First-principles data

| crystal | symmetry | case | method | remark | result | expt. |
|---|---|---|---|---|---|---|
| SrP2O6 | P-31m | - | r2SCAN | doubtful | hole mass (harmonic mean over directions) 5.593 m_e | - |
| Ta₂GaAlO₈ | Cm | - | PET-MAD-S 1.6 (machine-learned potential) | - | volume 12.1 Å³ per atom | - |
| AlInCaS₄ | Cmcm | - | r2SCAN+rVV10 | - | electron effective mass 0.29 electron masses | - |
| Al₃InAsSb₃ | Amm2 | - | LDA | doubtful: the gap is so narrow that the bands may be inverted | electron effective mass 0.04 electron masses | - |
| Y₂CN₂O₂ | P-3m1 | - | PBEsol | - | lowest optical phonon at the zone centre (negative if imaginary) 120.2 cm⁻¹; mean lattice thermal conductivity at 300 K 9.445 W/(m K); lattice thermal conductivity across the c axis at 300 K 10.76 W/(m K); mean lattice thermal conductivity at 300 K with a single isotope of each element 9.448 W/(m K) | - |
| β-gallium sesquiselenide | Cc | +4.5% biaxial strain in the (010) plane, other dimensions held | mTASK | - | theoretical band gap 2.27 eV | unstrained Ga2Se3 (β, Cc): band gap = 1.98 eV (300 K, indirect, optical absorption) |
| B₃NP₂ | Imm2 | - | MACE-MPA-0 (machine-learned potential) | - | elastic Debye temperature 887.4 K | - |
| Zr₂HfSiC₄ | P3m1 | -1.5% biaxial strain in the (11-20) plane | HSE06 | - | theoretical smallest direct gap 1.695 eV | - |
| strontium pyrotantalate | Cmcm | at 10 GPa | HSE06 | - | theoretical smallest direct gap 4.369 eV | Sr2Ta2O7 (Cmcm) at ambient pressure: band gap = 4.5 eV |
| Bi₂BaO₄ | C2/m | +1.2% biaxial strain in the (100) plane | RS-DDH | - | theoretical band gap 4.22 eV | - |
| Pt₂HfSe₅Te | Cm | - | rVV10 | doubtful: the gap is so narrow that the bands may be inverted | electron effective mass 0.51 electron masses | - |
| Ru₃TaB | Pm-3m | - | SevenNet-0 (machine-learned potential) | without LO-TO splitting | highest zone-center phonon 514 cm⁻¹ | - |
| ZrNi5 | Cmmm | +1.6% uniaxial strain along [010] | HSE06 | - | lowest optical phonon at the zone centre (negative if imaginary) 135.0 cm⁻¹ | - |
| SnGeS₄ | I-4 | +4.5% biaxial strain in the (100) plane | r2SCAN | - | volume 28.2 Å³ per atom | - |
| Cd3Hg2Se4Te | Cm | - | MACE-MPA-0 (machine-learned potential) | - | bulk modulus 38 GPa | - |
| pyrite ferrous disulfide | Pa-3 | at 15 GPa | PBEsol | - | theoretical band gap 0.17 eV | - |
| ZnFe₂Ti₃ | P4/mmm | at 7.5 GPa | rMS-RPBEl | - | density of states within about 0.2 eV of the Fermi level 0.336 states/eV per atom | - |
| SrAl2 | P4/nmm | - | LDA | - | volume 24.6 Å³ per atom | - |
| PbGe2Cl6 | C2/m | - | HSE06 | - | theoretical smallest direct gap 3.833 eV | - |
| NbAl₂LiO₆ | R3 | - | TASK | - | hole mass (harmonic mean over directions) 2.471 m_e | - |
| AcSCl | F-43m | -1% biaxial strain in the (111) plane | r2SCAN | - | theoretical smallest direct gap 4.180 eV | - |
| Cu₂AgKBr₄ | I222 | - | PBEsol | - | hole mass (harmonic mean over directions) 1.138 m_e; shear modulus (Hill average) 5.16 GPa; Young's modulus (Hill average) 13.69 GPa; Poisson's ratio (Hill average) 0.326; longitudinal speed of sound in a polycrystal 2.108 km/s | - |
| trimagnesium dinitride | R-3c | +1% uniaxial strain along [0001], other dimensions held | PET-MAD-S 1.6+D3(BJ) (machine-learned potential) | - | energy relative to the unstrained cell 0.751 meV/atom; uniaxial stress, positive in tension 2.046 GPa | - |
| HPbSeCl | C2/m | -1.5% biaxial strain in the (001) plane | HSE06 | - | theoretical smallest direct gap 2.540 eV | - |